First-principles data

Q: What does HISS give for Au substituting for In in L12 Pt3In (Pm-3m) (1 in 8)?
A: The density of states within about 0.4 eV of the Fermi level is 0.574 states/eV per atom.

Q: What does HSE06 give for a neutral vacancy on the tungsten sublattice (V_{W}) (site 2 of 2) in Ti2TaW2N5 (#156) (40-atom supercell)?
A: The density of states within about 0.4 eV of the Fermi level is 0.316 states/eV per atom.

Q: What does SCAN+rVV10 give for substitutional sodium on the hafnium site (Na_{Hf}) in HfTa3C2 (#164) (dopant: Na, 16.7%)?
A: The density of states within about 0.4 eV of the Fermi level is 0.463 states/eV per atom.

Q: What does BEEF-vdW give for neutral palladium on the silicon site (Pd_{Si}) (next to 3 Hf and 6 Pd) in HfPdSi (#157) (27-atom supercell) (remark: doubtful: the average over energy may be far from the value at the Fermi level itself, and can even change the other way)?
A: The density of states within about 0.4 eV of the Fermi level is 0.451 states/eV per atom.

Task: estimate the PBEsol result for Au7Ag5 (#12) (remark: doubtful).
Answer: density of states within about 0.4 eV of the Fermi level 0.256 states/eV per atom

Q: What does r2SCAN+SOC give for substitutional oxygen on the carbon site (O_{C}) in Mo2Ga2C (#194) (dopant: O, 25%) (remark: doubtful: the cells may differ in a second way, such as a distortion that only some of them made, so their differences needn't come from the stated change)?
A: The density of states within about 0.4 eV of the Fermi level is 0.450 states/eV per atom.

Task: estimate the r2SCAN result for substitutional beryllium on the iron site (Be_{Fe}) in FeSi2 (iron disilicide) (#123) (1 out of 8).
Answer: density of states within about 0.4 eV of the Fermi level 0.372 states/eV per atom

Q: What does optB88-vdW give for substitutional scandium on the niobium site (Sc_{Nb}) (3-fold site) in Nb3GaC2 (#194) (1 out of 24)?
A: The density of states within about 0.4 eV of the Fermi level is 0.342 states/eV per atom.

Task: estimate the HSE06 result for substitutional manganese on the titanium site (Mn_{Ti}) (14-fold site) in Ti5Ni3 (#123) (1 out of 20).
Answer: density of states within about 0.4 eV of the Fermi level 0.646 states/eV per atom

Q: What does HSE06 give for Pd substituting for Ag in ScAgZn2 (F-43m) (1 in 8)?
A: The density of states within about 0.4 eV of the Fermi level is 0.370 states/eV per atom.

Q: What does HSE06 give for Zr2RuPt3Si4 (P-4m2)?
A: The density of states within about 0.4 eV of the Fermi level is 0.264 states/eV per atom.

Q: What does rVV10 give for neutral tin on the selenium site (Sn_{Se}) (site 1 of 4) in SnPtSe4 (#164) (48-atom supercell)?
A: The density of states within about 0.4 eV of the Fermi level is 0.277 states/eV per atom.

Q: What does HSE06 give for a neutral vacancy on the lanthanum sublattice (V_{La}) in La2Zn3GaGe4 (#115) (30-atom supercell)?
A: The density of states within about 0.4 eV of the Fermi level is 0.230 states/eV per atom.

Q: What does MVS give for substitutional oxygen on the sulfur site (O_{S}) (site 4 of 4) in Sc5S7 (#12) (1 out of 21)?
A: The density of states within about 0.4 eV of the Fermi level is 0.235 states/eV per atom.

Q: What does AM05 give for Sc2Mn2CoAl (#12)?
A: The density of states within about 0.4 eV of the Fermi level is 1.020 states/eV per atom, the spin polarisation near the Fermi level is 0.68 % and the largest spin moment on one atom is 0.680 μB.

Task: estimate the PBEsol result for Hf2Ta3V2C7 (#160).
Answer: density of states within about 0.4 eV of the Fermi level 0.352 states/eV per atom, shear modulus (Hill average) 207.5 GPa, Young's modulus (Hill average) 507.2 GPa, elastic constant C11 566.8 GPa, elastic constant C12 146.5 GPa and elastic constant C13 196.6 GPa